DFT results

MGGAC gives Pb2HfZrF12 in C222 (remark: doubtful) a mean electron mass of 1.72 m_e. GLLB-SC gives ordered GaTe0.25Se0.75 in R3m a mean electron mass of 0.16 m_e. mBEEF predicts that Sr3CaS4 in P4/mmm (remark: doubtful) has a mean electron mass of 0.45 m_e. r2SCAN gives Rb2Se5 in C2/m (on the lattice of K2Se5) a mean electron mass of 0.50 m_e.